DFT results

At the ωB97M-V/SMD//B3LYP-D4 level, the aqueous cleavage of the In-N bond of In(OH)F(H2O)-NHIn(OH)2(H2O) (a cluster model of InN) by water (3 further explicit waters, in pure water, hydrolysis) (remark: this method missed its lab check; the metal has fewer neighbors than in many solids, so may react far more easily than its film; the metal may hold too few waters; ωB97M-V's barriers on metals are below measured ones; forms with a further bridge, which can be much lower, were left out) shows a continuum solvation part of the Gibbs energy barrier at 25 °C of -23.2 kJ/mol, a zero-point part of the Gibbs energy barrier at 25 °C of 1.0 kJ/mol, a thermal enthalpy part of the Gibbs energy barrier at 25 °C of -4.3 kJ/mol and an entropic (-TΔS) part of the Gibbs energy barrier at 25 °C of 9.7 kJ/mol.